Calculated properties

According to HSE06 on r2SCAN+rVV10 geometries, a free-standing (001) film of 6 cation layers cut from polar orthorhombic (Pca21) HfO2 (polar axis c, 1×2 cell, with 3 × (OH⁻ added on the positive face and H⁺ added on the negative face) per 52 Å² cell) (remark: not checked against measurements) has a bulk energy of the parent phase with respect to monoclinic P21/c bulk of 72.4 meV per cation.

According to one-shot HSE06 on r2SCAN+rVV10 orbitals and geometries, a T-phase (P42/nmc) ZrO2 (001) film with 6 layers of metal ions and vacuum on both sides (Miller indices referred to a 3.6 × 3.6 × 5.2 Å cell, 3 H2O adsorbed per 26 Å² surface cell on each side) (remark: not checked against measurements) has a bulk energy of the parent phase with respect to monoclinic P21/c bulk of 96.6 meV per cation.